reaction Rh(EtCp)(cod)* → Rh(EtCp)* + cod* on Rh(111) precovered with 5.7 NH per nm², 1.57 nm² cell, cod: 1,5-cyclooctadiene; r2SCAN+rVV10//rev-vdW-DF2 (remark: the same calculation in rev-vdW-DF2 missed its lab check on clean surfaces' barriers; the barrier may be too high, as the path starts above the reactants' lowest state; the energy of spin polarization is rev-vdW-DF2's; DFT didn't follow the whole path; the slab's lower magnetic state isn't used; it binds differently on the clean surface; the clean surface's value is doubtful); transition-state destabilization relative to the clean surface, both energies referenced to the gas (positive = less stable): 1.81 eV